one Ir adatom on pseudomorphic 2 ML Ir/Ru(0001); r²SCAN+rVV10 (remark: not checked against measurements; the program warned about an electronic state; the added element's arrangement is assumed); hopping barrier along the easiest diffusion direction: 0.409 eV
Ru monomer on a monolayer of W strained pseudomorphically to Ta(110); r²SCAN+rVV10 (remark: not checked against measurements; the added element's arrangement is assumed); hopping barrier along the easiest diffusion direction: 0.839 eV
a single Rh adatom on W(110), with half a layer of O in threefold hollows (2×1); rev-vdW-DF2 (remark: the same calculation in r2SCAN+rVV10 missed its lab check on barriers; the adatom is metastable, as it's lower once it enters or rearranges the surface); hopping barrier along the easiest diffusion direction: 0.941 eV; adatom migration barrier for hopping in the second most favourable direction: 1.589 eV
S_1 on Cu(111); RPBE (remark: the same calculation in r2SCAN+rVV10 missed its lab check on barriers); hopping barrier along the easiest diffusion direction: 0.172 eV
single Cu adatom on the Mo_0.75Ga_0.25 top layer of Mo(110); r²SCAN+rVV10 (remark: not checked against measurements; the added element's arrangement is assumed); hopping barrier along the easiest diffusion direction: 0.420 eV; Ea for exchange with a surface atom: 0.949 eV